DFT results

1. Nb3 Pt2 Ti4, film with its surfaces parallel to the (10-10) planes, thickness ≈ 8 Å, indices referred to the ordered cell: MS1 work function 3.84 eV
2. monoclinic Hf2 N3 Ti2 (C2/m, #12), (001) facet, film 15.2 angstroms in thickness: DFT (PBEsol) work function 3.52 eV
3. SbTeSe (C2/m), (100) surface, 18.8 Å film: MS2 work function 5.36 eV
4. hexagonal Ag1 Ge2 La2 Pd1 (P-6m2, #187), (11-20) facet, film 11.0 angstroms in thickness: HISS work function 3.96 eV